{"formula": "scandium-doped wurtzite AlN (16.7% of cation sites)", "case": "(0001) film, biaxial strain ε = +1%, one Al40Sc8N48 quasirandom cell, lowest-lying unconstrained +P to −P path found, 48 f.u.", "xc": "r2SCAN", "remark": "not checked against measurements", "ferroelectric switching barrier [meV per formula unit]": 70.6}